DFT results

rutile SnO2, vanadium replacing tin, charge 0, spin 1/2, about D2h symmetry, nucleus: Sn with 6 O at 2.05 to 2.10 Å, 3.69 Å from the atom with the most spin, mean of 4 alike; PBEsol on HSE06 geometries (remark: the isotropic part lacks core polarization); ¹¹⁹Sn isotropic hyperfine parameter: -154 MHz; A_dip(¹¹⁹Sn) (A∥ = A_iso + 2A_dip): -0.43 MHz